DFT results

## YZrCl2 [R3m], nanosheet, 1 layer
r²SCAN+D3(BJ) results
remark: doubtful
work function: 4.94 eV

## (110)-oriented Fe2CoMn surface [P4/mmm], 3.9 Å film
DFT-PBEsol results
work function: 4.88 eV

## PtCuAl4 [I422], (100) surface, 12.2 Å film
DFT-PBE results
work function: 4.07 eV

## (010)-oriented TiRuO4 surface [Cmmm], 13.3 Å film
DFT-r2SCAN results
remark: doubtful
work function: 6.06 eV

## (010)-oriented Rh2SiGe surface [Pmc2_1], 6.4 Å film
DFT-PBEsol results
work function: 4.50 eV

## (11-20)-oriented Sn2SSe surface [R-3m], 6.2 Å film
optB86b-vdW results
work function: 4.25 eV

## HfSn2Te4SSe, nanosheet
DFT-r2SCAN results
remark: doubtful
work function: 5.51 eV

## (010)-oriented CoNiGe2 surface [Pmn2_1], 5.3 Å film
DFT-PBE results
work function: 4.64 eV

## (001)-oriented rock salt LaSb surface, 16.4 Å film
DFT-PBEsol results
work function: 3.90 eV

## WReMoS6, sheet
DFT-r2SCAN results
work function: 4.08 eV

## (0001)-oriented dhcp Ag surface, 16.3 Å film
PBE+D2 results
work function: 4.53 eV
experiment: Ag (fcc, Fm-3m): work function 4.26 eV

## (0001)-oriented hexagonal NbSi2 surface, 8.8 Å film
DFT-PBEsol results
work function: 4.05 eV
experiment: NbSi2 (P6222): work function 4.2 eV

## (10-10)-oriented NaLi6Sc surface [R-3m], 5.8 Å film
RPBE results
work function: 2.06 eV

## SiTe2, nanosheet
DFT-PBEsol results
work function: 4.97 eV

## Bi4SSe5, Sn-on-Bi substitution (Sn_Bi) (site 2 of 4) in a sheet, 1 in 8
DFT-PBE results
remark: doubtful
work function: 5.19 eV

## Ge2P2Te [P-3m1], nanosheet, 3 layers
rSCAN results
work function: 5.23 eV

## (110)-oriented half-Heusler TiNiSi surface, 5.9 Å film
DFT-PBE results
work function: 4.17 eV

## HfWNi4 [C2/m], (100) surface, 7.8 Å film
DFT-PBE results
work function: 4.25 eV

## (010)-oriented HfTa2C3 surface [Immm], 6.7 Å film
optB88-vdW results
work function: 3.58 eV

## (001)-oriented rock salt NbC surface [Fm-3m], 4.5 Å film
PW91 results
work function: 3.38 eV
experiment: NbC (Fm-3m): work function 3.8 eV

## (10-10)-oriented TaN surface [P-62m], 7.4 Å film
DFT-PBE results
work function: 4.29 eV
experiment: TaN (phase not stated): work function 4.3 eV (film, approximate, gate metal)

## AuSn4, (001) surface slab, about 10 Å thick, with In for the outermost Sn
DFT-r2SCAN results
work function: 3.94 eV

## (10-10)-oriented δ-AuSn surface [P6_3/mmc], 18.8 Å film
DFT-PBEsol results
work function: 4.32 eV

## (100)-oriented PdCu5 surface [C2/m], 12.7 Å film
DFT-PBE results
work function: 4.79 eV